{"formula": "MoO2Cl2 on bare (unpassivated) zincblende ZnS(110)", "case": "coverage 0.82 per nm², intact", "xc": "r²SCAN+rVV10", "Q_Bader(adsorbate), net [e]": -0.22, "E_vac(after adsorption) − E_vac(before adsorption) [eV]": 0.07}